Calculated properties

ZnInGaO₄ (space group R3m), Co_Zn, ordered supercell, q = 0, 3 unpaired spins; DFT-PBEsol (remark: sensitive to a small gap between the defect's levels); on-site force constant of Co along the softest direction: 9.7 eV/Å²; middle eigenvalue of the on-site force-constant matrix of Co: 11.5 eV/Å²; on-site force constant of Co along the stiffest direction: 11.5 eV/Å²